DFT results

Task: estimate the DFT-r2SCAN result for AcCo2Al9 (P6/mmm, hexagonal).
Answer: formation enthalpy -0.42 eV atom⁻¹

Task: estimate the DFT-r2SCAN result for Zr4As5 (P63/mmc).
Answer: formation enthalpy -1.08 eV atom⁻¹

Q: What does r²SCAN+U give for Y11GeW12O48 (P1, triclinic)?
A: The formation enthalpy is -2.81 eV atom⁻¹.

Task: estimate the HSE06+D3 result for sodium metaniobate (P212121, orthorhombic).
Answer: formation enthalpy -2.60 eV atom⁻¹
In experiments on NaNbO3 (Pbcm), the formation enthalpy is -1315.9 kJ/mol (298 K).

Task: estimate the DFT-r2SCAN result for Ag3V(SO4)3 (P-1, triclinic).
Answer: formation enthalpy -1.35 eV atom⁻¹

Task: estimate the DFT-r2SCAN result for CsSr2LaRu4Ir4Si4As4 (P4mm, tetragonal).
Answer: formation enthalpy -0.81 eV atom⁻¹

Task: estimate the DFT-r2SCAN result for CoIrPd8 (Cmmm, orthorhombic).
Answer: formation enthalpy 0.03 eV atom⁻¹

Task: estimate the DFT-r2SCAN result for Ta4TlTe2 (I4/mmm, tetragonal).
Answer: formation enthalpy -0.18 eV atom⁻¹

Task: estimate the DFT-r2SCAN result for Pd4Al3Ge (R3).
Answer: formation enthalpy -0.78 eV atom⁻¹

Task: estimate the DFT-r2SCAN result for CdSiN2 (Pna21, orthorhombic).
Answer: formation enthalpy -0.73 eV atom⁻¹

Q: What does DFT-r2SCAN give for KB4CN3 (P63/mmc)?
A: The formation enthalpy is -1.00 eV atom⁻¹.

Q: What does DFT-r2SCAN give for titanium(II) oxide (C2/m, monoclinic)?
A: The formation enthalpy is -2.73 eV atom⁻¹.
Measurements on TiO (phase not stated) find a formation enthalpy of -542.7 kJ/mol, or -2.812 eV/atom (298.15 K).

Task: estimate the DFT-r2SCAN result for Hf2TaC2Sb (P63/mmc, hexagonal).
Answer: formation enthalpy -0.78 eV atom⁻¹

Task: estimate the r²SCAN+rVV10 result for MgGa2GeP4 (I-4, tetragonal).
Answer: formation enthalpy -0.42 eV atom⁻¹

Q: What does r²SCAN+rVV10 give for BaGeF6 (R-3)?
A: The formation enthalpy is -3.42 eV atom⁻¹.

Q: What does DFT (LDA) give for CsSeS (P-1, triclinic)?
A: The formation enthalpy is -0.71 eV atom⁻¹.

Task: estimate the HSEsol result for Cs2MgGeTe2S2 (P-421m, tetragonal).
Answer: formation enthalpy -0.96 eV atom⁻¹

Q: What does r²SCAN+rVV10 give for MgAu2SiTe4 (I-42m)?
A: The formation enthalpy is -0.22 eV atom⁻¹.

Task: estimate the r²SCAN+rVV10 result for Cu2SiSe3 (Cmc21, orthorhombic).
Answer: formation enthalpy -0.34 eV atom⁻¹

Task: estimate the rev-vdW-DF2 result for Ta2Pd3Te5 (Pnma, orthorhombic).
Answer: formation enthalpy -0.39 eV atom⁻¹

Task: estimate the DFT-r2SCAN result for ZnIn7W12O48 (P1, triclinic).
Answer: formation enthalpy -2.12 eV atom⁻¹

Task: estimate the DFT-r2SCAN result for VCoPo (F-43m).
Answer: formation enthalpy 0.26 eV atom⁻¹

Q: What does DFT-r2SCAN give for TaO(AsO4) (C2/c, monoclinic)?
A: The formation enthalpy is -2.21 eV atom⁻¹.

Q: What does DFT-r2SCAN give for Pb3Hf2O10 (Pca21, orthorhombic)?
A: The formation enthalpy is -2.08 eV atom⁻¹.